Task: estimate the GGA-PBE result for half-Heusler TiPtGe [#216] ((111)-plane biaxial strain: +1%).
Answer: lowest optical phonon at the zone centre (negative if imaginary) 185.7 cm⁻¹